DFT results

Ca2TiGeN4 (I-4); vdW-DF-C09; electron band mass 1.02 m_e